- Mn3Si2Te6 (#163), at 1.5 GPa: r²SCAN (remark: not the ground state) total magnetic moment per atom 1.27 μB per atom
- CdMg7S6Se2 (P3m1): HSE calculated minimum direct energy gap 3.432 eV, hole effective mass mh* harmonically averaged over directions 0.680 m₀
- Cu2Ag7 (P-31m), at 3 GPa: r²SCAN calculated bandgap 0.00 eV
- HfIrCuIn (#216): HSE (remark: doubtful: it includes the strain energy of another functional's geometry) formation energy per atom -0.55 eV atom⁻¹